[OFR2] MgCr₅Se₈ (No. 216) (remark: doubtful: the average over energy may be far from the value at the Fermi level itself, and can even change the other way): density of states within about 0.4 eV of the Fermi level = 0.294 states/eV per atom
[SCAN] AgBF5 (P4/n): density of states within about 0.4 eV of the Fermi level = 0.100 states/eV per atom
[DFT-PBEsol] SrPd₂Bi₂ (No. 2), neutral missing Sr atom, supercell size: 30 atoms: density of states within about 0.4 eV of the Fermi level = 0.496 states/eV per atom
[DFT (LDA)] Mg3Y4Sn (R-3m): density of states within about 0.4 eV of the Fermi level = 0.839 states/eV per atom
[HISS] Mg₃Y₃Rh₂Zn (No. 157), Hf-on-Y substitution, site fraction 1/9: density of states within about 0.4 eV of the Fermi level = 0.534 states/eV per atom
[DFT-PBEsol] Ca2IrSi (R3m), neutral Ca vacancy (site 2 of 2), 28-atom cell: density of states within about 0.4 eV of the Fermi level = 0.736 states/eV per atom
[DFT (LDA)] Sc₃Hf₂ZrIr₆ (No. 65): density of states within about 0.4 eV of the Fermi level = 0.585 states/eV per atom
[DFT (LDA)] Ga₂Al₆N₇P (No. 156), Zn-on-Ga substitution (next to 1 N), x_Zn = 12.5%: density of states within about 0.4 eV of the Fermi level = 0.056 states/eV per atom
[DFT (r2SCAN)] Y2Pd5Ag (I4/mmm), Cu substituting for Ag, 1 in 4 (remark: doubtful): density of states within about 0.4 eV of the Fermi level = 0.164 states/eV per atom
[SG4] Mo₃As (No. 223): density of states within about 0.4 eV of the Fermi level = 0.652 states/eV per atom, shear modulus (Hill average) = 100.5 GPa, Young's modulus (Hill average) = 266.7 GPa, elastic constant C11 = 414.9 GPa, elastic constant C12 = 179.2 GPa, elastic constant C44 = 90.29 GPa
[DFT-PBEsol] Ba₂Au₂SnAs (No. 187), Zn-on-As substitution, site fraction 1/4: density of states within about 0.4 eV of the Fermi level = 0.509 states/eV per atom
[optB88-vdW] HfZr₂MoC₄ (No. 2): density of states within about 0.4 eV of the Fermi level = 0.338 states/eV per atom